Simulation summary

Q: What does HSE06 give for the (100) surface of CaMg(AsO4)F (C2/c) (ending in O over O and CaMgAsF, from the bulk band edges)?
A: The IP is 8.70 eV.

Task: estimate the r2SCAN result for the (100) surface of Ba2ZrTiO6 (Fm-3m) (ending in ZrTiO4 over Ba2O2, from the bulk band edges).
Answer: IP 6.34 eV

Q: What does r2SCAN give for the (011) facet of SrFe$_2$OS$_2$ (Pmmn, orthorhombic) (FeS$_2$ termination above Sr, from the bulk band edges)?
A: The IP is 4.00 eV.

Q: What does HSE06 give for the (0001) facet of tetradymite (Bi$_2$Te$_2$S) (R-3m, rhombohedral) (Te termination above Bi, from the bulk band edges)?
A: The IP is 5.35 eV.

Task: estimate the r2SCAN+rVV10 result for the (100) surface of Ba4In2Te2S5 (P4/mbm) (ending in Ba (out of BaS2) over Te, 2 S (out of BaS2) and Ba2In2S, from the bulk band edges).
Answer: IP 3.81 eV

Q: What does r2SCAN give for the (111) facet of cubic GaMo$_4$Se$_8$ (Mo termination above 3 Se, from the bulk band edges)?
A: The IP is 3.70 eV.

Q: What does r2SCAN give for the (110) facet of BaAl$_4$O$_7$ (C2/c, monoclinic) (AlO termination above O, from the bulk band edges)?
A: The IP is 5.56 eV.

Q: What does HSE06 give for the (001) facet of BaSn(AsO$_4$)$_2$ (C2/m, monoclinic) (half a plane of Ba termination above O, from the bulk band edges)?
A: The IP is 5.62 eV.

Q: What does r2SCAN give for the (11-22) facet of CaSiTeO$_6$ (P312, trigonal) (O termination above O, from the bulk band edges)?
A: The IP is 8.08 eV.

Q: What does r2SCAN+U give for the (210) facet of RbBaMnO$_4$ (Pnma, orthorhombic) (O termination above O, from the bulk band edges)?
A: The IP is 4.99 eV.

Q: What does r2SCAN give for the (110) facet of LaSi$_2$P$_6$ (Cmc2$_1$, orthorhombic) (2 P termination above SiP$_2$, from the bulk band edges)?
A: The IP is 5.16 eV.

Task: estimate the r2SCAN result for the (001) surface of Cu2Ga2TeS3 (C2) (ending in S over Ga, from the bulk band edges).
Answer: IP 5.46 eV

Task: estimate the r2SCAN+rVV10 result for the (110) facet of ordered Mg$_{0.5}$Cd$_{0.5}$SnP$_2$ (I-4, tetragonal) (MgSnP$_2$ termination above CdSnP$_2$, from the bulk band edges).
Answer: IP 5.45 eV

Q: What does HSE06 give for the (111) facet of NiS$_6$F$_2$ (C2/m, monoclinic) (F (out of SF) termination above Ni, F (out of SF) and S, from the bulk band edges)?
A: The IP is 6.62 eV.

Task: estimate the r2SCAN result for the (111) facet of MgSnF$_4$ (P-1, triclinic) (SnF termination above F, from the bulk band edges).
Answer: IP 6.03 eV

Task: estimate the r2SCAN result for the (112) facet of tetragonal YNbO$_4$ (I4$_1$/a, tetragonal) (O termination above 2 O, from the bulk band edges).
Answer: IP 7.71 eV

Q: What does r2SCAN+rVV10 give for the (001) surface of Ba(AsF6)2 (P1) (ending in F over F, F and As, from the bulk band edges)?
A: The IP is 11.20 eV.

Q: What does HSE06 give for the (0001) facet of K$_2$SrNb$_6$Cl$_{18}$ (R-3, rhombohedral) (half a plane of Sr termination above KCl$_3$, from the bulk band edges)?
A: The IP is 5.24 eV.

Task: estimate the HSE06 result for the (001) surface of Gd3(BO3)S3 (P-1) (ending in S over S and Gd, from the bulk band edges).
Answer: IP 6.95 eV

Task: estimate the r2SCAN result for the (001) facet of tri-alpha-PbO2-type ZnTa$_2$O$_6$ (2 O termination above O, from the bulk band edges).
Answer: IP 7.89 eV

Q: What does r2SCAN give for the (100) facet of Ca$_4$Ru$_2$O$_9$ (P2$_1$/c, monoclinic) (half a plane of Ca termination above O and Ca, from the bulk band edges)?
A: The IP is 2.94 eV.

Q: What does HSE06 give for the (001) facet of CaLa$_2$MoO$_6$ (P2$_1$/c, monoclinic) (O termination above 2 La, from the bulk band edges)?
A: The IP is 2.56 eV.

Task: estimate the r2SCAN result for the (110) facet of Ag$_2$CdSiTeS$_3$ (Cm, monoclinic) (half a plane of Cd termination above S, from the bulk band edges).
Answer: IP 5.48 eV

Q: What does HSE06 give for the (01-12) surface of AgIrF6 (R-3) (ending in F over 2 F, from the bulk band edges)?
A: The IP is 8.45 eV.

Task: estimate the HSE06 result for the (010) facet of Cu$_2$CdSnTe$_3$S (Cm, monoclinic) (half a plane of Te termination above Cu, from the bulk band edges).
Answer: IP 5.48 eV

Q: What does r2SCAN give for the (001) facet of PbZrO$_3$ (Pbam, orthorhombic) (Pb$_2$O$_2$ termination above O, from the bulk band edges)?
A: The IP is 5.15 eV.

Task: estimate the r2SCAN+rVV10 result for the (11-1) facet of ordered CuGaTe$_{1.5}$S$_{0.5}$ (C2, monoclinic) (Cu termination above Te, from the bulk band edges).
Answer: IP 4.86 eV

Q: What does HSE06 give for the (20-1) facet of InTeI (P2$_1$/c, monoclinic) (I termination above Te and In, from the bulk band edges)?
A: The IP is 6.61 eV.

Q: What does r2SCAN give for the (023) facet of LaAuOSe (Cmme, orthorhombic) (Se termination above La, from the bulk band edges)?
A: The IP is 4.52 eV.

Q: What does HSE06 give for the (10-10) facet of KLiBeF$_4$ (P6$_3$, hexagonal) (F termination above 2 K, from the bulk band edges)?
A: The IP is 9.10 eV.

Q: What does r2SCAN give for the (110) facet of BiInO$_3$ (C2/c, monoclinic) (half a plane of In termination above O, from the bulk band edges)?
A: The IP is 5.99 eV.

Task: estimate the r2SCAN result for the (10-11) facet of La$_2$MgRuO$_6$ (R-3, rhombohedral) (half a plane of Ru termination above O, from the bulk band edges).
Answer: IP 3.95 eV